Calculated properties

crystal, case, method, remark, Hf-S bond length of the newly formed bond in the product [Å]
2×1-reconstructed Ge(100) with SH and H sharing each dimer and no alternation of the SH side along the row, "reaction S-H* + HfCl4 → S-HfCl3* + HCl (first ligand exchange), A = 1.28 nm² per surface cell", r²SCAN+rVV10, -, 2.41
"zinc-blende ZnS(110), with one H2S for each top Zn, a third of them split into SH and H", "reaction S-H* + Hf(NMe2)4 → S-Hf(NMe2)3* + HNMe2 (first ligand exchange), A = 1.22 nm² per surface cell", r²SCAN+rVV10, the reference surface relaxed to a lower form, 2.73